{"compound": "LaYTa2O8 (lanthanum yttrium tantalum oxide)", "space_group": "P2, no. 3", "system": "point defect Ta_i⁰, 24 atoms per supercell, pure elements as reference", "method": "PBEsol", "formation energy [eV]": 4.37}
{"compound": "monoclinic cupric fluoride (001)", "system": "d_slab = 4.7 Å", "method": "r²SCAN", "remark": "doubtful: it includes the strain energy of another functional's geometry", "surface energy [J/m2]": 0.84}